Calculated properties

DFT (PBEsol) gives ZnSe [R3m] a density ρ of 5.361 g/cc, an average nearest-neighbor distance ⟨dNN⟩ of 2.439 Å, a lattice constant a of 3.981 Å, a length of lattice vector c of 48.87 Å and an average distance from the Se site to its 4 nearest neighbors of 2.440 Å. Experiment gives ZnSe (cubic, F-43m) a density of 5.266 g/cm³ (300 K).
PBE+D3(BJ) gives TiW3S7Se [P3m1] a density ρ of 7.005 g/cc, an average nearest-neighbor distance ⟨dNN⟩ of 2.420 Å, a lattice constant a of 3.200 Å, a length of lattice vector c of 24.13 Å and an average distance from the Ti site to its 6 nearest neighbors of 2.401 Å.